According to r²SCAN+D3(BJ)-ATM, a ZrTiNb<sub>2</sub>N<sub>4</sub>(11-20) slab [#156] (4.5 Å thick film) has a WF of 3.8 eV.

At the HSE06 level, a (100)-oriented slab of BaSr<sub>8</sub>Ca<sub>4</sub> (≈7-Å-thick layer with the outermost Ca substituted by Li, indices in the ordered crystal's lattice basis) shows a WF of 2.6 eV.

At the PBEsol level, Te<sub>I</sub> in a sheet of InPbClI<sub>2</sub> (25% Te substitution) (remark: doubtful) shows a WF of 4.8 eV.

According to LDA, a VSnO<sub>4</sub>(110) slab [#109] (9.2 Å thick film) has a WF of 5.8 eV.

According to PBEsol, a CaMg<sub>3</sub>(10-11) slab [#194] (3.9 Å thick film) has a WF of 3.2 eV.

At the WC level, a MgAg<sub>8</sub>Sn<sub>2</sub>(110) slab [#12] (7.9 Å thick film) shows a WF of 4.1 eV.

According to r2SCAN, the (11-20) surface of NiCuSn6 [R-3] (9.3 Å film) has a WF of 4.4 eV.

According to r2SCAN, a BaZrIr(100) slab [#129] (9.3 Å thick film) has a WF of 2.6 eV.

According to vdW-DF3-opt1, a (100)-oriented slab of Au<sub>3</sub>CuIn (thickness ≈ 8 Å, indices referred to the ordered cell) has a WF of 4.8 eV.

According to r2SCAN, the (10-11) surface of Pd2AuBi4 [R-3m] (11.8 Å film) has a WF of 4.2 eV.

According to TM, a Mo<sub>3</sub>Zn<sub>2</sub>N(001) slab [#213] (10.1 Å thick film) has a WF of 4.3 eV.

At the r²SCAN+rVV10 level, a HfNiSi<sub>2</sub>(100) slab [#129] (7.3 Å thick film) shows a WF of 4.4 eV.

According to HSE06, a Ca<sub>4</sub>RhAu<sub>3</sub>(10-10) slab [#166] (5.7 Å thick film) has a WF of 2.9 eV.

According to r2SCAN, the (100) surface of Co3PtPd2 [C2/m] (5.5 Å film) has a WF of 4.6 eV.

At the HISS level, a Fe<sub>2</sub>PtPdNi<sub>2</sub>(110) slab [#123] (5.6 Å thick film) shows a WF of 4.5 eV.

At the PBEsol level, a CrRu<sub>3</sub>(001) slab [#59] (9.2 Å thick film) shows a WF of 4.8 eV.